Computed values

Calculations on CaScNi2Si4 [Amm2] with DFT (r2SCAN) yield an absorptive part of the interband relative permittivity at 0.5 eV of 37, an absorptive part of the interband relative permittivity at 0.75 eV of 36, an absorptive part of the interband relative permittivity at 1 eV of 22, an absorptive part of the interband relative permittivity at 1.25 eV of 14, an absorptive part of the interband relative permittivity at 1.5 eV of 10 and an absorptive part of the interband relative permittivity at 2 eV of 15.
Calculations on LaRhPd4 [Cmmm] with DFT (r2SCAN) yield an absorptive part of the interband relative permittivity at 0.5 eV of 62, an absorptive part of the interband relative permittivity at 0.75 eV of 36, an absorptive part of the interband relative permittivity at 1 eV of 32, an absorptive part of the interband relative permittivity at 1.25 eV of 35, an absorptive part of the interband relative permittivity at 1.5 eV of 28 and an absorptive part of the interband relative permittivity at 2 eV of 21.
Calculations on Ca2Pt3Sb [R-3m] with DFT (r2SCAN) yield an absorptive part of the interband relative permittivity at 3 eV of 6.9 and an absorptive part of the interband relative permittivity at 5 eV of 5.0.
Calculations on Sc2Nb3Ge3 [Amm2] with DFT (r2SCAN) yield an absorptive part of the interband relative permittivity at 3 eV of 13 and an absorptive part of the interband relative permittivity at 5 eV of 11.
With DFT (r2SCAN), we obtain for AgNb3S6 [P6_3/mcm] an absorptive part of the interband relative permittivity at 0.5 eV of 5.3, an absorptive part of the interband relative permittivity at 0.75 eV of 3.0, an absorptive part of the interband relative permittivity at 1 eV of 2.2, an absorptive part of the interband relative permittivity at 1.25 eV of 2.1, an absorptive part of the interband relative permittivity at 1.5 eV of 1.8 and an absorptive part of the interband relative permittivity at 2 eV of 1.7.
With DFT (r2SCAN), we obtain for ordered Hf0.8Ti0.2Rh [P4/mmm] an absorptive part of the interband relative permittivity at 3 eV of 12 and an absorptive part of the interband relative permittivity at 5 eV of 13.
Calculations on ZrV2B4 [Immm] with DFT (r2SCAN) yield an absorptive part of the interband relative permittivity at 0.5 eV of 66, an absorptive part of the interband relative permittivity at 0.75 eV of 49, an absorptive part of the interband relative permittivity at 1 eV of 40, an absorptive part of the interband relative permittivity at 1.25 eV of 32, an absorptive part of the interband relative permittivity at 1.5 eV of 31 and an absorptive part of the interband relative permittivity at 2 eV of 21.
With DFT (r2SCAN), we obtain for Zn3Al [C2/m] an absorptive part of the interband relative permittivity at 3 eV of 14 and an absorptive part of the interband relative permittivity at 5 eV of 1.6.
Calculations on ScHfPd2Al4 [Amm2] with DFT (r2SCAN) yield an absorptive part of the interband relative permittivity at 3 eV of 12 and an absorptive part of the interband relative permittivity at 5 eV of 11.
Calculations on WMo2Al8 [C2/m] with DFT (r2SCAN) yield an absorptive part of the interband relative permittivity at 0.5 eV of 4.6, an absorptive part of the interband relative permittivity at 0.75 eV of 6.6, an absorptive part of the interband relative permittivity at 1 eV of 8.4, an absorptive part of the interband relative permittivity at 1.25 eV of 11, an absorptive part of the interband relative permittivity at 1.5 eV of 13 and an absorptive part of the interband relative permittivity at 2 eV of 17.
Calculations on LaY2Ga4 [Immm] with DFT (r2SCAN) yield an absorptive part of the interband relative permittivity at 0.5 eV of 33, an absorptive part of the interband relative permittivity at 0.75 eV of 30, an absorptive part of the interband relative permittivity at 1 eV of 22, an absorptive part of the interband relative permittivity at 1.25 eV of 21, an absorptive part of the interband relative permittivity at 1.5 eV of 24 and an absorptive part of the interband relative permittivity at 2 eV of 13.
With DFT (r2SCAN), we obtain for SrRh6Sn3Si [P-6m2] an absorptive part of the interband relative permittivity at 3 eV of 13 and an absorptive part of the interband relative permittivity at 5 eV of 6.7.
Calculations on Zr4CTe5 [C2/m] with r²SCAN+rVV10 yield an absorptive part of the interband relative permittivity at 0.5 eV of 25, an absorptive part of the interband relative permittivity at 0.75 eV of 22, an absorptive part of the interband relative permittivity at 1 eV of 12, an absorptive part of the interband relative permittivity at 1.25 eV of 9.7, an absorptive part of the interband relative permittivity at 1.5 eV of 7.9 and an absorptive part of the interband relative permittivity at 2 eV of 10.
With DFT (r2SCAN), we obtain for W2P3 [C2/m] an absorptive part of the interband relative permittivity at 0.5 eV of 36, an absorptive part of the interband relative permittivity at 0.75 eV of 33, an absorptive part of the interband relative permittivity at 1 eV of 20, an absorptive part of the interband relative permittivity at 1.25 eV of 17, an absorptive part of the interband relative permittivity at 1.5 eV of 21 and an absorptive part of the interband relative permittivity at 2 eV of 16.
Calculations on Ca7Mg [I4/mmm] with DFT (r2SCAN) yield an absorptive part of the interband relative permittivity at 3 eV of 1.7 and an absorptive part of the interband relative permittivity at 5 eV of 2.8.
With DFT (r2SCAN), we obtain for TiCoIrIn [F-43m] an absorptive part of the interband relative permittivity at 0.5 eV of 37, an absorptive part of the interband relative permittivity at 0.75 eV of 19, an absorptive part of the interband relative permittivity at 1 eV of 11, an absorptive part of the interband relative permittivity at 1.25 eV of 14, an absorptive part of the interband relative permittivity at 1.5 eV of 15 and an absorptive part of the interband relative permittivity at 2 eV of 17.
With DFT (r2SCAN), we obtain for K2Na3Pb [R-3m] an absorptive part of the interband relative permittivity at 0.5 eV of 6.1, an absorptive part of the interband relative permittivity at 0.75 eV of 20, an absorptive part of the interband relative permittivity at 1 eV of 23, an absorptive part of the interband relative permittivity at 1.25 eV of 18, an absorptive part of the interband relative permittivity at 1.5 eV of 21 and an absorptive part of the interband relative permittivity at 2 eV of 8.7.
With DFT (r2SCAN), we obtain for Pt2B [Pnnm] an absorptive part of the interband relative permittivity at 0.5 eV of 16, an absorptive part of the interband relative permittivity at 0.75 eV of 14, an absorptive part of the interband relative permittivity at 1 eV of 11, an absorptive part of the interband relative permittivity at 1.25 eV of 12, an absorptive part of the interband relative permittivity at 1.5 eV of 13 and an absorptive part of the interband relative permittivity at 2 eV of 16.
With DFT (r2SCAN), we obtain for Cr2AlB6 [P6/mmm] an absorptive part of the interband relative permittivity at 3 eV of 12 and an absorptive part of the interband relative permittivity at 5 eV of 8.5.
With DFT (r2SCAN), we obtain for Y5Ru2Au [I4/mcm] an absorptive part of the interband relative permittivity at 0.5 eV of 62, an absorptive part of the interband relative permittivity at 0.75 eV of 43, an absorptive part of the interband relative permittivity at 1 eV of 39, an absorptive part of the interband relative permittivity at 1.25 eV of 36, an absorptive part of the interband relative permittivity at 1.5 eV of 33 and an absorptive part of the interband relative permittivity at 2 eV of 24.
With DFT (r2SCAN), we obtain for YAg4Si2 [Cmmm] an absorptive part of the interband relative permittivity at 0.5 eV of 76, an absorptive part of the interband relative permittivity at 0.75 eV of 39, an absorptive part of the interband relative permittivity at 1 eV of 31, an absorptive part of the interband relative permittivity at 1.25 eV of 20, an absorptive part of the interband relative permittivity at 1.5 eV of 14 and an absorptive part of the interband relative permittivity at 2 eV of 9.9.
With DFT (r2SCAN), we obtain for CaAg2Sn2 [I4/mmm] an absorptive part of the interband relative permittivity at 3 eV of 10 and an absorptive part of the interband relative permittivity at 5 eV of 5.7.
With DFT (r2SCAN), we obtain for BaRuGa2Al [P4/mmm] an absorptive part of the interband relative permittivity at 0.5 eV of 2.9, an absorptive part of the interband relative permittivity at 0.75 eV of 5.0, an absorptive part of the interband relative permittivity at 1 eV of 7.6, an absorptive part of the interband relative permittivity at 1.25 eV of 9.0, an absorptive part of the interband relative permittivity at 1.5 eV of 9.6 and an absorptive part of the interband relative permittivity at 2 eV of 13.
Calculations on Ca3Ag7Ga4 [C2/m] with DFT (r2SCAN) yield an absorptive part of the interband relative permittivity at 0.5 eV of 87, an absorptive part of the interband relative permittivity at 0.75 eV of 60, an absorptive part of the interband relative permittivity at 1 eV of 40, an absorptive part of the interband relative permittivity at 1.25 eV of 31, an absorptive part of the interband relative permittivity at 1.5 eV of 25 and an absorptive part of the interband relative permittivity at 2 eV of 15.